Simulation summary

## Ag segregant at the Ti-terminated Mo(110)/TiN(111) coincidence interface, A = 0.98 nm² per solute, coincidence lattice of 14:13 surface meshes, azimuthal rotation 0.8°, TiN strained by 0.2% and -2.7%
DFT-r2SCAN results
remark: not checked against measurements; an idealized interface, with no sites tried inside the TiN
free-surface segregation energy from a substitutional site in bulk Mo (negative if bound) (solute on the Mo fracture surface): -1.65 eV